First-principles data

We ran GGA-PBEsol on adsorbed atomic N on the (111) surface of Ir (Fm-3m) (unreconstructed, with the B step (close-packed, with a triangular microfacet), on the vicinal (332) surface with terraces 12.5 Å wide, one N per 8.1 Å of step, with N at the step, bonded to 2 Ir of the step's edge) (remark: converged only to about 0.04 eV) and found that its change in the work function from the clean surface's is 0.22 eV.